Computed values

## BN (F-43m), Zn on B's site, charge 0, spin 1/2, about C3v symmetry, nucleus: B with 4 N at 1.56 to 1.57 Å, 2.78 Å from the atom with the most spin, mean of 3 alike
DD-PBE0 on HSE06 geometries results
isotropic hyperfine parameter a for ¹¹B: -3.45 MHz
dipolar hyperfine coupling T of ¹¹B (A∥ = a_iso + 2T): 0.52 MHz
boron-11 quadrupole coupling constant (QCC): -0.12 MHz
spin density integrated over the atom's Voronoi cell: -0.003 electrons